Calculated properties

DFT (PBEsol) predicts that a neutral Sc-on-Cu antisite defect in ScPdCu [Cmcm] (36-atom cell, from the pure elements) has a formation enthalpy of -0.3 eV. DFT (PBEsol) predicts that Bi substituting for Sb (next to 1 Au, 2 Pd and 1 Sb) in Pd3AuSb8 [R-3] (1 in 16) has an electronic DOS in a window of about ±0.4 eV centered on the Fermi energy of 0.364 states/eV per atom. vdW-DF3-opt1 predicts that a (110) thin film of Zr₃Ti₂Zn (about 9 Å thick, with Mn for the outermost Ti) has an electronic DOS in a window of about ±0.2 eV centered on the Fermi energy of 1.085 states/eV per atom. HSE12+SOC predicts that the (001) surface of PtSTe [P21/m] (13.4 Å film) (remark: doubtful: it includes the strain energy of another functional's geometry) has a surface energy per unit area of 0.9 J/m².